a Si vacancy near the interface of SiO2 on Si(001) (model 3), 7.6 Å into the Si from interface 1, at a site bonded to 4 Si by HISS (remark: one site in one model; shallow levels aren't counted) → stable charge state at the Si VBM 1 e, equilibrium charge state at EF = EC in Si -2 e
hexagonal La2O3 (P-3m1), Zr on La's site next to interstitial O, charge +2, spin 1/2, about C1 symmetry, nucleus: Zr with 6 O at 2.05 to 2.33 Å, part of the defect, 2.33 Å from the atom with the most spin by DD-PBE0 on HSE06 geometries (remark: the isotropic part is numerically unsure by about 3 MHz; the isotropic part lacks core polarization) → ⁹¹Zr Fermi contact term A_iso 8.72 MHz